Ge(111), with one H on each top Ge atom, after adsorbing 4.8 H per nm², removal of one surface atom as GeH2(g), 1.25 nm² cell
functional: HSE06//r²SCAN+rVV10
remark: not checked against measurements; a rebuilt layer, which a real surface needn't reach; an upper bound
ΔE_rem (minimum over sites found, any ligands supplied by the surface): 2.09 eV

initially bare Si(100), with buckled dimers (p(2×2)), then modified (added HF: 6.8 per nm²), recoil ejection of H from the surface, kick along the outward normal to the H atom, which has 1 H-Si bond to the surface and lies 1.88 Å below the highest atom, 1.18 nm² cell at 0 K, one trajectory after a recoil of 3.729 eV
functional: r²SCAN molecular dynamics
force pulling the H atom back toward the surface at 2.13 fs: 3.05 eV/Å
force pulling the H atom back toward the surface at 4.97 fs: 2.51 eV/Å
force pulling the H atom back toward the surface at 9.29 fs: 0.77 eV/Å
force pulling the H atom back toward the surface at 15.43 fs: 0.29 eV/Å
force pulling the H atom back toward the surface at 23.41 fs: 0.09 eV/Å
force pulling the H atom back toward the surface at 33.91 fs: 0.00 eV/Å

an O vacancy near the interface of amorphous SiO2 on β-Ga2O3(-201), 1.2 Å into the β-Ga2O3 from interface 2, at a site bonded to 3 Ga + 1 Si
functional: HSE
remark: one site in one model; a metastable level; this method missed its lab check
charge transition level (CTL) +1/0 with the β-Ga₂O₃ VBM set to zero: 2.83 eV
transition level below conduction band of β-Ga2O3 (+1/0): 1.36 eV
thermodynamic charge-state transition energy (+1/0) measured from the valence band top of amorphous SiO₂: 3.20 eV
separation between the amorphous SiO₂ conduction-band edge and the +1/0 trap level, EC − Et: 4.27 eV

amorphous SiO₂ surface with 4.1 OH groups per nm², band of the antisymmetric deformation of CH3 bonded to C (mixed with the antisymmetric deformation of CH3 bonded to N; scissor of CH2 bonded to C and N; 5 modes per cell) at the reacting site before the step (O)2Hf(NEtMe)2* + H2O → (O)2Hf(NEtMe)(OH)* + HNEtMe (earlier: Hf(NEtMe)4 binds at O-H and loses NEtMe as HNEtMe, then the grafted group loses NEtMe as HNEtMe to another O-H), cell area 1.5 nm²
functional: r²SCAN+rVV10
remark: such values missed their lab check in r2SCAN+rVV10; one small patch, and a learned potential made the glass
minimum harmonic wavenumber among the band's modes: 1469 cm-1
harmonic wavenumber of the highest mode in the band: 1499 cm-1

product complex of the gas-phase ligand exchange Cu(acac)2 + Al(CH3)3 → Cu(acac)(CH3) + Al(acac)(CH3)2, doublet; acac: acetylacetonate
functional: ωB97X-D3(BJ)
S_rel (298 K, 1 bar, separated reactants as zero): -181.8 J/(mol K)
r_O–Al (extra reactant–reactant bond): 2.11 Å
Mayer bond order of the additional O–Al bond between the two reactants: 0.27
Hirshfeld group charge Q of the atoms originating from the first reactant: 0.34 e
total spin population on the atoms of the first reactant: 0.76

B on W's site in amorphous W64B20N16, mean over sites
functional: RPBE on r²SCAN geometries
remark: not checked against measurements; a learned potential made the glass
substitutional formation energy referenced to bulk B and bulk W: 1.11 eV

the reactant complex of the gas-phase protolysis AlF3 + HBr → AlBrF2 + HF, singlet
functional: ωB97M-V//ωB97X-D3(BJ)
remark: not checked against measurements
enthalpy relative to the separated reactants at 298 K: -45.3 kJ/mol

reaction Hf(N(CH3)2)Cp(NH)* → HfCp(NH)* + N(CH3)2* on Hf/N-terminated HfN(100)
functional: harmonic transition-state theory on optB88-vdW//rev-vdW-DF2
remark: the same calculation in rev-vdW-DF2 missed its lab check on barriers
log10 of the forward rate constant in s⁻¹ at 200 °C: -0.4
log10 of the forward rate constant in s⁻¹ at 300 °C: 2.0
log10 of the forward rate constant in s⁻¹ at 400 °C: 3.7
log10 of the backward rate constant in site⁻¹ s⁻¹ at 300 °C and unit coverages: 6.0